* MnFe2CoNi2 intermetallic in P2/m, No. 10: WC N(E) within ~0.2 eV of E_F 0.723 states/eV per atom, spin polarisation near the Fermi level -48.46 %, max. atomic spin moment m_s 3.248 Bohr magnetons
* WMo2 in P-3m1, (10-10) surface, 3.8 Å film: PBE N(E) within ~0.2 eV of E_F 1.054 states/eV per atom
* MoRu in P-6m2, (11-20) surface, 6.8 Å film: optB88-vdW N(E) within ~0.2 eV of E_F 1.181 states/eV per atom
* Ge3C in P63mc, No. 186, (11-20) surface plane, 5.5-Å-thick slab: PBE N(E) within ~0.2 eV of E_F 0.430 states/eV per atom